When Ti2GaB3 (Imm2) is calculated with r²SCAN+D3(BJ) (remark: doubtful: the cell and its end members may not have kept one structure), the energy of mixing from TiB2 and TiGa2 in the P6/mmm structure is 321.1 meV/atom.